Calculated properties

S solute at the Σ5 (210)[001] STGB in bcc W, solute coverage of 1.11 nm⁻²; PBEsol (remark: the same calculation in r2SCAN missed its lab check); segregation energy from its most stable site in bulk W (negative if bound) (most stable site) -3.15 eV